First-principles data

interfacial diffusion of O along the N-terminated Rh(111)–TiN(111) coincidence boundary, matched at 16:13 surface cells, rotated by 13.9°, TiN strained by -0.4% and -0.4%
functional: PBEsol
remark: the same calculation in r2SCAN missed its lab check; an idealized interface; metastable, as the host can rebuild around the defect
relative stability of the O interstitial (energy above the lowest-energy O state there): 0.69 eV

amorphous mixed oxide of indium, gallium and zinc in the atomic proportions 3:2:1, Ga atom (bonded to 4 O; 3.77 Å from the defect) at an O vacancy (charge +2; the missing O was bonded to 1 In, 1 Ga and 1 Zn; nearest metals Ga at 2.1 Å, Zn at 2.1 Å, In at 2.2 Å, Ga at 3.1 Å and Ga at 3.3 Å)
functional: LAK on r2SCAN geometries
remark: such values missed their lab check; a learned potential made the glass
⁷¹Ga quadrupole coupling C_Q (eQV_zz/h): -18.0 MHz

4H-silicon carbide (#186), Pt at an interstitial site (Pt_i), 4H polytype, neutral
functional: HSE06
remark: from a small supercell, whose images affect the defect strongly
d(Pt–C) for the 3rd nearest C atom: 2.17 angstrom
Pt–C stretching force constant for the 3rd nearest C atom: 9.2 eV/Å²
distance between Pt and its 2nd closest neighboring Si atom: 2.23 angstrom
Pt–Si stretching force constant for the 2nd nearest Si atom: 14.3 eV/Å²
d(Pt–Si) for the 3rd nearest Si atom: 2.27 angstrom
Pt–Si stretching force constant for the 3rd nearest Si atom: 11.9 eV/Å²

wurtzite GaN (P63mc), interstitial Rh, charge +1, spin 1, about C3v symmetry, nucleus: N with 4 Ga at 1.94 to 1.95 Å, 5.52 Å from the atom with the most spin, mean of 3 alike
functional: r2SCAN on HSE06 geometries
¹⁴N quadrupole coupling constant e²qQ/h: 0.05 MHz
net spin within the atom's Voronoi cell: 0.008 electrons

reaction Ti(CH3)Cp2* → Ti(CH3)(Cp)* + (Cp)* on Si/Ti-terminated C54-TiSi2(131) (axes a < b < c)
functional: harmonic transition-state theory on optB88-vdW//rev-vdW-DF2
remark: the same calculation in rev-vdW-DF2 missed its lab check on barriers; an adsorbate's ring lies on the surface, and has nearly left its metal
base-10 logarithm of the forward reaction rate constant in s⁻¹ at 200 °C: 11.3
base-10 logarithm of the forward reaction rate constant in s⁻¹ at 300 °C: 11.6
base-10 logarithm of the forward reaction rate constant in s⁻¹ at 400 °C: 11.8

the third intermediate in the aqueous cleavage of the Si-O bond of Si(OSiH3)2(OH)-OH (a cluster model of SiO2) by F⁻ with NH4⁺, 3 further explicit waters, etchant at 1 mol/L, its parts already together, associative path; at this point: adduct
functional: B3LYP-D4/C-PCM
Si–O(leaving group) distance: 1.936 angstrom
length of the new Si-F bond: 1.709 angstrom
new bond–leaving group bond angle: 178 °

Ce-doped polar orthorhombic Hf0.5Zr0.5O2 (Pca2₁) with Ce on 12.5% of cation sites, (111) film at +2% biaxial strain, one quasi-random Hf14Zr14Ce4O64 cell, uniform polarization reversal with oxygen crossing the cation planes, through Pbcm
functional: HSE06 on r2SCAN+rVV10 geometries
calculated E_gap (at the transition state): 3.7 eV

rutile TiO2 (P42/mnm), F on O's site next to F on O's site, charge 0, spin 1, about C2 symmetry, nucleus: O with 3 Ti at 1.87 to 2.03 Å, 2.03 Å from the atom with the most spin, mean of 2 alike
functional: PBEsol on HSE06 geometries
isotropic ¹⁷O hyperfine constant A_iso: 1.88 MHz
¹⁷O anisotropic hfi parameter (A∥ − a)/2: -0.92 MHz
net spin within the atom's Voronoi cell: 0.011 electrons